HoNi2Si2 (I4/mmm), (103) surface / DFT (r2SCAN) / r²SCAN adsorption energy E$_{ads}$ of molecularly adsorbed H$_{2}$: -0.36 eV
calcium magnesium silicide (Ca$_{3}$Mg$_{4}$Si$_{4}$) (Immm), (100) slab / DFT (r2SCAN) / r²SCAN adsorption energy E$_{ads}$ of molecularly adsorbed H$_{2}$: -0.09 eV